Simulation summary

Crystal & Space group & System & Method & Density of states within about 0.2 eV of the Fermi energy [states/eV per atom] & ⟨v$_{F}$⟩ [10⁵ m/s] & Isotropically averaged Drude plasma energy [eV] & Unscreened plasma energy in the basal plane [eV] & ħω_p,c [eV] & ⟨ρλ⟩ (orientational average) [10⁻¹⁶ Ω m²] \\
\hline
NV$_{2}$Zn & R$\bar{3}$m & lattice parameters set to Ti$_{2}$ZnN values & r2SCAN meta-GGA & 0.644 & 2.955 & 3.759 & 3.517 & 4.200 & 12.12 \\